DFT-r2SCAN run on Ba3CaF8 (I4/mmm), neutral antisite Ca on the Ba sublattice (site 2 of 2), 24-atom cell finished: average displacement of first-nearest-neighbor atoms away from the defect site = -0.167 angstrom, largest host-atom relaxation distance = 0.195 angstrom
DFT-r2SCAN run on ZrSn2O6 (P-31m), neutral O vacancy, 27-atom cell finished: average displacement of first-nearest-neighbor atoms away from the defect site = -0.053 angstrom, largest host-atom relaxation distance = 0.159 angstrom
DFT-PBEsol run on CdHg5Se2Te4 (Cm), neutral antisite Te on the Hg sublattice (site 3 of 5), 36-atom cell finished: average displacement of first-nearest-neighbor atoms away from the defect site = 0.115 angstrom, largest host-atom relaxation distance = 0.454 angstrom
DFT-r2SCAN run on SrCaPd4In2 (P-6m2), neutral In vacancy, 32-atom cell finished: average displacement of first-nearest-neighbor atoms away from the defect site = -0.044 angstrom, largest host-atom relaxation distance = 0.082 angstrom
DFT-r2SCAN run on InCrFBr2 (P4/mmm), neutral In vacancy, 30-atom cell finished: average displacement of first-nearest-neighbor atoms away from the defect site = -0.010 angstrom, largest host-atom relaxation distance = 0.208 angstrom
DFT-r2SCAN run on Sr3NbTi2O9 (Cmmm), neutral O vacancy (site 4 of 4), 30-atom cell finished: average displacement of first-nearest-neighbor atoms away from the defect site = -0.100 angstrom, largest host-atom relaxation distance = 0.137 angstrom
r2SCAN+D3(BJ) run on Mo3S3Se2Te (P3m1), neutral Mo vacancy (next to 6 S), 36-atom cell finished: average displacement of first-nearest-neighbor atoms away from the defect site = 0.039 angstrom, largest host-atom relaxation distance = 0.088 angstrom
DFT-r2SCAN run on In4Ga2PAs5 (C2), neutral Ga vacancy, 36-atom cell finished: average displacement of first-nearest-neighbor atoms away from the defect site = -0.106 angstrom, largest host-atom relaxation distance = 0.199 angstrom